DFT results

- CH2C(O)CHC(CH)O* + O* → CH2C(O)CHC(C)O* + OH* step on the (0001) surface of Ru: optB88-vdW//rev-vdW-DF2 (remark: not checked against measurements) ΔE of reaction with adsorbates at infinite separation 0.54 eV